Calculations on a 2D sheet of InTe (two layers, turned 180°, Te over In) with PBEsol+D3 yield a calculated minimum direct band gap of 1.138 eV.
Calculations on Co2NiIrAl4 in P4/mmm (1 + 1 superlattice) with PET-OMat-S (machine-learned potential) yield a GH of 73.55 GPa, a Hill-averaged Young's modulus of 194.2 GPa, an elastic stiffness c11 of 314.6 GPa, an elastic stiffness c12 of 66.54 GPa, an elastic stiffness c13 of 164.2 GPa and an elastic stiffness c33 of 204.3 GPa.
Calculations on Y4AlGaN6 in P-3m1 (2 + 2 superlattice) with PET-OMAD-S (machine-learned potential) yield an E_form of -1.4 eV atom⁻¹.
With LDA, we obtain for a 2D sheet of ordered In0.5Ga0.5Se (two layers, parallel, Se over In) an interlayer binding energy Eb of the two sheets of 0.161 J/m2.
Calculations on a 2D sheet of HfSe2 with r2SCAN yield a calculated E_gap of 0.9 eV.
With GLLB-SC, we obtain for AlGaPAs in Pmm2 (1 + 1 superlattice) a hole effective mass (harmonic mean over directions) of 0.261 mₑ.
With PBE+D3(BJ), we obtain for a sheet of ZrS2 (two layers, parallel, S over S) an interlayer binding energy Eb of the two sheets of 0.268 J/m2.
With PET-OMat-S (machine-learned potential), we obtain for La2Pt2SiGe in Imm2 (1 + 1 superlattice) a B0 of 99 GPa.
With PBEsol, we obtain for a sheet of SnBiSbTe4 (remark: doubtful: it includes the strain energy of another functional's geometry) an E_form of -0.2 eV atom⁻¹.
Calculations on marcasite-type OsP2 with PBEsol (remark: doubtful) yield an εs of 30.
With MACE-MPA-0 (machine-learned potential), we obtain for Mg2Zn2SSeTe2 in P4mm (1 + 1 superlattice) an E_form of -0.7 eV atom⁻¹.
With BLYP, we obtain for SrCoO2 in P4/mmm a DOS within ~0.4 eV of EF of 0.704 states/eV per atom, a near-EF spin polarization of -76.63 % and a maximum local spin moment of 1.803 μB.